First-principles data

DFT (r2SCAN) gives trigonal MoNbS6W [P3m1] a density of states within about 0.2 eV of the Fermi level of 0.290 states/eV per atom.
PBEsol+U predicts that cubic Cs3F6Tb [Fm-3m] has a mean electron effective mass of 0.47 m_e.
rVV10 gives HfTi2SnS8 [P3m1] (at 3 GPa) a calculated smallest direct gap of 0.280 eV.
DFT (r2SCAN) gives tetragonal C2Cr2N3Zr3 [I4mm] a lattice constant a of 3.192 Å, a lattice constant c of 22.44 Å, a density of 6.447 g/cm³ and a mean distance to the nearest neighbour of 2.171 Å.